compound & space group & system & functional & tensile surface stress averaged over directions [N/m] \\
\hline
TiCoSi & Pnma & (101) surface, ending in Si over Ti & DFT (r2SCAN) & 0.6 \\
MnNi$_{4}$Ga$_{3}$(10$\bar{1}$1) surface & R$\bar{3}$m, no. 166 & terminated by a half-occupied layer of Ga over Ni, Ga, Ni and Mn & DFT (r2SCAN) & 2.3 \\
Ba$_{3}$In$_{2}$O$_{6}$(001) surface & I4/mmm, no. 139 & terminated by O over Ba & DFT (r2SCAN) & 1.5 \\
Sc$_{3}$SbSe$_{2}$(131) surface & C2/c, no. 15 & terminated by Sc$_{3}$SbSe$_{2}$ over Sc$_{3}$SbSe$_{2}$ & DFT (r2SCAN) & 1.9 \\
MnTiO4 & P21/c & (10-1) surface, ending in 2 O over MnTi & r2SCAN+U & 0.7 \\
BaCu$_{2}$F$_{8}$(001) surface & C2, no. 5 & terminated by F over F & DFT (r2SCAN) & 0.4 \\
CaFe$_{2}$Si$_{2}$(101) surface & I4/mmm, no. 139 & terminated by a half-occupied layer of Ca over Fe & DFT (r2SCAN) & -0.4 \\
Zr$_{5}$BN$_{4}$(110) surface & I4/m, no. 87 & terminated by ZrN over ZrN and ZrB & DFT (r2SCAN) & 0.4 \\
Co2VAl & Fm-3m & (100) surface, ending in half a plane of Co over VAl & DFT (r2SCAN) & 2.7 \\
Sc$_{3}$Ag$_{4}$(001) surface & I4/mmm, no. 139 & terminated by Sc over Ag, Ag, Sc and Ag & DFT (r2SCAN) & 1.1 \\
Ti5VC3 & C2/m & (010) surface, ending in 3 Ti over Ti4V2C6 & DFT (r2SCAN) & 1.3 \\
Sc2MgZn3 & P-3m1 & (0001) surface, ending in half a plane of Mg over Zn & DFT (r2SCAN) & 0.7 \\